1. tin ditelluride (SnTe2) in P42/nmc: r2SCAN+D3(BJ) atomic volume 36.6 Å³/atom
2. ordered CaRu2BSn0.5Si1.5 in I4mm: PET-OMat-S (machine-learned potential) atomic volume 16.0 Å³/atom